Calculated properties

With HSE06 (relaxed in HSE06), we obtain for two hydrogen atoms substituting for one oxygen atom in a low-density amorphous InGaZnO4 model (5.53 g/cm³) (averaged across sites) (remark: a learned potential made the glass; not checked against measurements; the RPA puts such levels lower in energy) a transition level below conduction band (+2/0) of -0.28 eV and a transition level below conduction band (+2/0, after any downhill hop at each charge) of -0.28 eV.